CrAgTe2 (space group P-3m1) by PET-OMat-S (machine-learned potential) -> volume 24.1 Å³/atom